DFT results

- an intermediate of the gas-phase oxidative addition Rh(EtCp) + GeH4 → RhH(EtCp)(GeH3), triplet, with both the old and the new bonds: ωB97X-D3(BJ) ΔS with respect to the free reactants at 298 K and 1 bar -142.4 J/(mol K), sum of Hirshfeld atomic charges Σq over the fragment from reactant 1 0.11 e, net unpaired spin population on the atoms from the first reactant 1.85
- pre-reaction complex of the gas-phase protolysis IrCl3 + H2O2 → Ir(OOH)Cl2 + HCl, triplet electronic state: ωB97X-D3(BJ) ΔS with respect to the free reactants at 298 K and 1 bar -161.4 J/(mol K), sum of Hirshfeld atomic charges Σq over the fragment from reactant 1 -0.20 e, net unpaired spin population on the atoms from the first reactant 1.96